Computed values

Calculations on the reaction O-GeCl3* + NH3 → O-GeCl2(NH2)* + HCl (co-reactant's ligand exchange; following O-H* + GeCl4 → O-GeCl3* + HCl; the grafted Ge is bonded to one O of the surface) on OH-terminated α-cristobalite SiO₂(101) with 4.9 OH nm⁻² as single silanols (cell area 1.63 nm²) with transition-state theory on r2SCAN+rVV10 (remark: this method missed its lab check on barriers; the products lie above the transition state) yield a log10 of the barrier-crossing rate in s⁻¹ per vacant site from the gas phase at 100 °C and 1 Torr of 4.5, a log10 of the barrier-crossing rate in s⁻¹ per vacant site from the gas phase at 200 °C and 1 Torr of 3.7, a log10 of the barrier-crossing rate in s⁻¹ per vacant site from the gas phase at 300 °C and 1 Torr of 3.3, a log10 of the barrier-crossing rate in s⁻¹ per vacant site from the gas phase at 400 °C and 1 Torr of 3.0, a lg(k/s⁻¹) for passage over the barrier from the adsorbed state at 100 °C of 5.2 and a lg(k/s⁻¹) for passage over the barrier from the adsorbed state at 200 °C of 6.7.